DFT results

Task: estimate the ωB97X-D3(BJ) result for gaseous Cu(nacnac)(PF3)⁺ (doublet, cation of: (N,N'-dimethyl-2,4-pentanediiminato)(trifluorophosphine)copper).
Answer: Cu–N distance (center to ligand) 1.990 Å, distance between Cu and P 2.151 Å, N–Cu–N angle 99 °, smallest angle between Cu–N and Cu–P bonds at the same Cu atom 130 ° and largest ∠N–Cu–P 131 °